DFT results

Formula  Method  Theoretical least direct gap [eV]  Density [g/cm³]  Energy above competing phases [meV/atom]  observed
tetragonal potassium azide  HSE06 hybrid DFT  5.52  1.98  6  density = 2.038 g/cm³